DFT results

| crystal | case | method | remark | solution energy of scandium for host + bixbyite Sc<sub>2</sub>O<sub>3</sub> → Sc-doped host + monoclinic HfO<sub>2</sub> [eV per Sc] |
|---|---|---|---|---|
| free-standing (001) slab of polar orthorhombic (Pca21) Hf<sub>0.5</sub>Zr<sub>0.5</sub>O<sub>2</sub> with 6 cation layers | polar axis c, Hf and Zr in alternate planes, 1×2 cell, with 2 × (OH⁻ added on the positive face and H⁺ added on the negative face), doped with 2 Sc for Hf and 1 O vacancy per 53 Å² cell, dopants in the outermost cation layer at the polarization's negative face | PBEsol on r2SCAN+rVV10 geometries | not checked against measurements | -0.281 |